{"compound": "Be₃Se₄Zn", "space_group": "Pmn2₁, No. 31", "method": "r²SCAN", "magnetic moment [μB per atom]": 0.00}
{"compound": "CaTe₂Tl₂", "space_group": "R-3m, No. 166", "method": "HSE", "computed band gap [eV]": 1.01}